Computed values

Crystal  Space group  Case  Method  Calculated energy gap [eV]
CsHgCoH6  P312  at 3 GPa  HSE  2.90
pyrite-type GeN2  -  (001) in-plane biaxial strain of +0.5%  HSEsol  3.68